Computed values

PBEsol ΔSCF on r²SCAN+rVV10 geometries predicts that a surface W atom (bonded to O and 10 W, and to Si of the adsorbate; 1.1 Å below the adsorbate-free surface's top heavy atom) beside the adsorbed product of the step SiH3(NiPr2) → SiH3* + NiPr2* on W(110)-(2×1)-O (θ = 1/2, 3-fold hollow sites) (at a coverage of 0.88/nm²) (remark: its lab check passed, but had no case like this; the product may have lower forms) has a W 4f7/2 binding energy (referenced to the Fermi level, calibrated to one measured line) of 31.31 eV and a ΔE_B(W 4f7/2) relative to the substrate line of -0.08 eV.